Compound & Space group & System & Functional & Average nearest-neighbor distance ⟨d$_{NN}$⟩ [Å] & Height difference between the highest and lowest nuclei in the film [Å] & Minimum atomic pair distance r$_{min}$ [Å] \\
\hline
millerite (nickel(II) sulfide) & R3m & (11$\bar{2}$0) surface, 18.8 Å slab & DFT (PBEsol) & 2.196 & 17.45 & 2.161 \\